DFT results

| compound | system | method | uptake difference q_ads − q_des [mmol/g] |
|---|---|---|---|
| ATS-type BPO4 at 412 K and 3 bar | 5% Cl2 in N2, emptied to 0.02 bar | PBE-D4 | 0.583 |
| CAN-type SiO2 at 338 K and 3 bar | 10% CF4 in N2, emptied to 0.02 bar | PBE-D4 | 0.519 |